formula & method & ground-state multiplicity \\
\hline
gaseous ReI(CO)5 & ωB97M-V//PBE0-D3(BJ) & 1 \\